First-principles data

Q: What does HSE give for YInGa2S6 (C2/c)?
A: The computed direct band gap is 2.39 eV and the computed Eg^SOC is 2.36 eV.